formula; symmetry; case; theory; remark; result
a shorted capacitor of wurtzite ZnO (0001) between Hf-ended HfN(111) electrodes; -; 8 cation planes thick, rock-salt HfN strained to fit the film, single domain; RPBE on r2SCAN+rVV10 geometries; "the same calculation in HSE06 missed its lab check; an interface reacted; sensitive to the k-mesh; a band edge is near the Fermi level in r2SCAN+rVV10, so carriers may spill into the film"; "electron injection barrier at the electrode from which the polarization points away -0.23 eV; n-type SBH (polarization into the interface) -0.41 eV; hole barrier Φh at the interface with negative bound polarization charge 1.14 eV; Schottky barrier for holes ΦBp (P toward the contact) 1.32 eV"
gas-phase protolysis W((CH3)3CN)2(N(CH3)2)2 + HCOOH → W((CH3)3CN)2(N(CH3)2)(HCOO) + HN(CH3)2; -; -; transition-state theory with Eckart tunneling on PW6B95-D3(BJ)//ωB97X-D3(BJ); "the same calculation in ωB97M-V missed its lab check on rates; a lower saddle may exist; overstated, as the saddle lies below the reactants"; "log10 of the high-pressure-limit rate constant (cm³ molecule⁻¹ s⁻¹) at 100 °C -12.1; log10 of the high-pressure-limit rate constant (cm³ molecule⁻¹ s⁻¹) at 200 °C -12.9; log10 of the high-pressure-limit rate constant (cm³ molecule⁻¹ s⁻¹) at 300 °C -13.4; log10 of the high-pressure-limit rate constant (cm³ molecule⁻¹ s⁻¹) at 400 °C -13.7"
monoclinic HfO2; P21/c; Ag on Hf's site, charge 0, spin 1/2, about C1 symmetry, nucleus: O with 3 Hf at 2.06 to 2.16 Å and 1 O at 2.36 Å, 2.36 Å from the atom with the most spin; HSE06 hybrid DFT; -; atomic p spin population ρp (PAW sphere) 0.156 electrons
an extra C atom in amorphous Al60Ti40; -; mean over cells, at the most stable site; r2SCAN meta-GGA; a learned potential made the glass; "closest host-atom distance from C 2.02 angstrom; C coordination number 6"